Simulation summary

Calculations on a neutral native H interstitial (H_i) in orthorhombic H2HgNCl (No. 51) (40-atom supercell) with EV93 yield a net spin moment of the cell of 1 μB and a largest spin moment on one atom of 0.312 μB.
With PBEsol, we obtain for Se at the Cl position (Se_Cl) in triclinic ThTlTe2Cl (No. 2) (1/6 substitution) (remark: doubtful) a net spin moment of the cell of 0.500 μB and a largest spin moment on one atom of 0.143 μB.
Calculations on a neutral Mn-on-Ni antisite in MnNiF6 (R-3) (32-atom cell) with r²SCAN yield a net spin moment of the cell of 23 μB and a largest spin moment on one atom of 3.932 μB.
Calculations on Cl at the Se position (Cl_Se) (site 4 of 4) in triclinic Se2F (No. 1) (12.5% Cl doping) with r2SCAN+D4 (remark: doubtful) yield a net spin moment of the cell of 0.499 μB and a largest spin moment on one atom of 0.146 μB.
With MS1, we obtain for a neutral Cd-on-Po antisite in CdPo (F-43m) (32-atom cell) (remark: doubtful: the moment doesn't fit the electron count, so bands are partly filled on this k-mesh) a net spin moment of the cell of 0.593 μB and a largest spin moment on one atom of 0.034 μB.
Calculations on a neutral N vacancy (next to 2 Al) in InAl2N3 (Imm2) (54-atom cell) with PBEsol yield a net spin moment of the cell of 0.926 μB and a largest spin moment on one atom of 0.035 μB.
With PBEsol, we obtain for Ge at the P position (Ge_P) (site 4 of 5) in monoclinic In4Al2NP5 (No. 6) (1/10 substitution) (remark: doubtful: the moment doesn't fit the electron count, so bands are partly filled on this k-mesh) a net spin moment of the cell of 0.688 μB and a largest spin moment on one atom of 0.136 μB.
Calculations on In at the Mo position (In_Mo) in cubic Y2Mo2O7 (No. 227) (1/8 substitution) with HISS yield a net spin moment of the cell of 13 μB and a largest spin moment on one atom of 1.355 μB.
Calculations on the neutral Cu vacancy (V_Cu) (site 1 of 2) in monoclinic MgCu2P2O8 (No. 5) (52-atom supercell) with PBEsol (remark: doubtful: two programs disagree under PBEsol) yield a net spin moment of the cell of 5 μB.
Calculations on Pd at the Cu position (Pd_Cu) in wurtzite-stannite MgCu2SiSe4 (1/8 substitution) with PBEsol yield a net spin moment of the cell of 0.923 μB and a largest spin moment on one atom of 0.290 μB.
With TASK, we obtain for Ir at the W position (Ir_W) in scheelite SrWO4 (No. 88) (1/4 substitution) a net spin moment of the cell of 0.999 μB and a largest spin moment on one atom of 0.451 μB.
Calculations on B at the Si position (B_Si) in monoclinic MgZnSiO4 (No. 12) (1/4 substitution) with Hartree-Fock yield a net spin moment of the cell of 1 μB and a largest spin moment on one atom of 0.722 μB.
Calculations on Au at the Zn position (Au_Zn) in hexagonal Sr2NiZn2P3 (No. 194) (1/12 substitution) with PBEsol (remark: doubtful: two programs disagree under PBEsol) yield a net spin moment of the cell of 0.555 μB.
With TASK, we obtain for Pb at the Bi position (Pb_Bi) in rhombohedral CsBiSe2 (No. 166) (1/7 substitution) a net spin moment of the cell of 0.988 μB and a largest spin moment on one atom of 0.131 μB.
With PBEsol, we obtain for Pd at the Zn position (Pd_Zn) in kesterite Cu2ZnGeS4 (1/5 substitution) (remark: doubtful) a net spin moment of the cell of 0.275 μB and a largest spin moment on one atom of 0.073 μB.
Calculations on Pd at the Si position (Pd_Si) (site 1 of 2) in monoclinic SiO2 (No. 12) (1/12 substitution) with LDA yield a net spin moment of the cell of 2 μB and a largest spin moment on one atom of 0.650 μB.